DFT results

MgMnBi2S4Cl2 [C2/m], neutral S vacancy (4-fold site), 30-atom cell / HSE06 (remark: not the ground state) / theoretical widest gap near the Fermi level 1.598 eV / theoretical gap between filled and empty levels 1.598 eV / net spin moment of the cell 15 μB / largest spin moment on one atom 4.535 μB
Ba2MgMoO6 [Fm-3m] / LDA / energy of formation -3.17 eV per atom
Ce4CuPt3In2 [Amm2] / PET-OMat-S (machine-learned potential) / volume 23.1 Å³ per atom
Ta2O5 [Cmmm], tantalum-site chromium, 1 of 8 replaced / PBEsol+SOC / net spin moment of the cell 1 μB / largest spin moment on one atom 1.017 μB / largest orbital moment on one atom, in size 0.022 μB
In2Al3P4Sb [R3m], (11-20) surface, 8.2 Å film / TASK / electron affinity 3.60 eV
NaIn3 [Pm-3m], neutral O interstitial, 32-atom cell, In-rich / MACE-MPA-0 (machine-learned potential) / defect formation energy -2.43 eV
AlGaS2I2 [Pc] / rev-vdW-DF2 (remark: doubtful: it includes the strain energy of another functional's geometry) / energy of formation -0.93 eV per atom
delta-Pd2Al3, aluminum-site tungsten (6-fold site), 1 of 18 replaced / HSEsol / density of states within about 0.4 eV of the Fermi level 0.280 states/eV per atom
Y2NiIn (1 1 0) [P4/mmm], 7.2 Å thick film / PBEsol / theoretical band gap 0.00 eV
Ge5Si9C2 [Pm], neutral carbon monovacancy (next to 4 Si), simulation box of 32 atoms / GFN1-xTB (tight binding) / theoretical gap between filled and empty levels 0.000 eV
Mo3ReS6Se2 [Pmm2], neutral sulfur antisite on the selenium site, 24-atom supercell, referenced to the pure elements / rev-vdW-DF2 (remark: doubtful: the cells may differ in a second way, such as a distortion that only some of them made, so their differences needn't come from the stated change) / defect formation energy -0.77 eV
Ni8Si [I4/mmm], neutral silicon antisite on the nickel site (next to 10 Ni and 2 Si), Ni-rich limit, 27-atom supercell / PBEsol / defect formation energy 0.34 eV
Sc3Pd2Zn [P4/mmm], (110) surface, 4.7 Å film / r2SCAN+SOC (remark: doubtful) / density of states within about 0.2 eV of the Fermi level 0.812 states/eV per atom
CdHg2SeTe2 [C2] / SCAN0 / theoretical widest gap near the Fermi level 0.671 eV / theoretical gap between filled and empty levels 0.671 eV
Ta3NbRu6 [Amm2] / r2SCAN / energy of formation -0.27 eV per atom
Ag3In [I4/mmm] / PBEsol / energy of formation -0.07 eV per atom